DFT results

According to vdW-DF, a neutral Ti-site vacancy (site 1 of 3) in Ti₃CrAl₂C₂ (space group P3m1) (calculated in a cell of 32 atoms) (remark: doubtful) has a M_tot per cell of 2.346 Bohr magnetons.